Simulation summary

[hybrid DFT (HSE06)] Y₂ZnAl [Amm2, #38], Zn_Al (q = 0) center, 24-atom cell, from the pure elements (remark: doubtful: it includes the strain energy of another functional's geometry): energy of formation = 0.34 eV
[DFT (r2SCAN)] SnSiGe2 [Pm], neutral Sn vacancy (next to 3 Ge and 1 Sn), 32-atom cell: computed E_gap (HOMO-LUMO) = 0.000 eV
[DFT (r2SCAN)] (100)-oriented Cs₂HfCl₄Br₂ surface [C2/m, #12], 6.4 Å film: specific surface energy = 0.12 J m-2
[PET-MAD-S 1.6 (machine-learned potential)] La₂YSc [Cm, #8], V_Y (q = 0) center, 36-atom cell, from the pure elements: energy of formation = 1.48 eV